Simulation summary

Formula; Symmetry; System; Functional; Remark; ΔE_sub [eV]
Sc3P2; Pnma; Sb substituting for P (7-fold site), 1 in 16; r²SCAN+D3(BJ)-ATM+SOC; doubtful: it includes the strain energy of another functional's geometry; 1.8
titanite-type CaGe2O5; C2/c; Ca-site vanadium, 1 in every 4 substituted; LDA; doubtful: it includes the strain energy of another functional's geometry; 4.6